crystal & symmetry & case & theory & result \\
\hline
monoclinic VW$_{2}$Si$_{3}$Ge$_{3}$ & #8 & - & PBEsol & DOS within ~0.4 eV of E$_{F}$ 0.300 states/eV per atom; formation energy referenced to the C2/m phases of VW$_{2}$Si$_{6}$ and VW$_{2}$Ge$_{6}$ 26.22 meV per atom \\
trigonal WMoAl$_{10}$ & #149 & Ga$_{\mathrm{Al}}$ (site 4 of 5), 1 in 40 & PBEsol & DOS within ~0.4 eV of E$_{F}$ 0.193 states/eV per atom \\
trigonal VMo$_{3}$N$_{4}$ & #164 & neutral Va$_{\mathrm{Mo}}$ (site 1 of 2), 32-atom cell & PBEsol & DOS within ~0.4 eV of E$_{F}$ 0.450 states/eV per atom \\
γ-platinum dibismuthide & - & Pb$_{\mathrm{Bi}}$ (site 1 of 3), 16.7% Pb & PBEsol & DOS within ~0.4 eV of E$_{F}$ 0.418 states/eV per atom \\